DFT results

Crystal & Case & Theory & Remark & Result \\
\hline
ring-closed C(C(C)(CH$_3$))CHCHC(CO)CHCH adsorbed on ruthenium (10$\bar{1}$1) & - & r2SCAN+rVV10//rev-vdW-DF2 & the same calculation in rev-vdW-DF2 missed its lab check & formation energy (against CH4(g), H2O(g) and H2(g)) 8.56 eV \\
hydroxylated monoclinic HfO2(-111), with 2.3 terminal OH and 2.3 bridging OH per nm² & surface Hf atom (bonded to 6 O, and to Cl of the adsorbate; 1.8 Å below the adsorbate-free surface's top heavy atom; one of 3 alike) beside reacted HfCl4 (split into Cl3Hf (on Hf and O) and Cl (on Hf)), coverage 0.76 per nm² & HSE06 ΔSCF on r2SCAN+rVV10 geometries & its lab check passed, but had no case like this; other products may be lower; less sure for a transition metal in a compound & core-level Hf 4f7/2 binding-energy shift (relative to the substrate's own line) 0.11 eV \\